Q: What does LDA give for a sheet of SnGeS2 (Pmc21) (2 layers)?
A: The theoretical lowest direct band-gap energy E_dir is 1.284 eV.

Q: What does MACE-MPA-0 (machine-learned potential) give for a neutral Nb antisite on the Mo site in NbMoSe4 (Cm) (36-atom cell, from the pure elements) (remark: doubtful: it includes the strain energy of another functional's geometry)?
A: The formation energy E_f is -0.63 eV.

Q: What does MS2 give for chalcopyrite lithium gallium selenide(110) surface (10.4 Å film)?
A: The E_vac − E_CBM is 3.42 eV.

Task: estimate the GGA-PBEsol result for an Ag atom occupying a Hg lattice site (next to 4 S) in HgZnSTe (P3m1) (1 in 8).
Answer: theoretical HOMO-LUMO gap 0.000 eV

Q: What does GGA-PBE give for the (11-20) surface of geikielite (MgTiO3) (R-3) (10.2 Å film)?
A: The E_vac − E_CBM is 3.93 eV.

When GaS (P63/mmc) is measured, the ionisation energy is 6.5 eV.
Q: What does r²SCAN+D3(BJ) give for a two-dimensional structure of gallium(II) sulfide (GaS) (R-3m) (2 layers)?
A: The IP is 6.21 eV.

Task: estimate the GGA-PBE result for orthorhombic TiNiSi(100) surface (12.3 Å film).
Answer: DOS within ~0.2 eV of E_F 0.611 states/eV per atom

Experiment gives Fe (Im-3m) a mean surface energy of 2 J/m².
Q: What does EAM (force field) give for a (111)-oriented surface of iron (Fe) (Fm-3m) (11.8 Å film)?
A: The surface energy is 2.16 J/m2.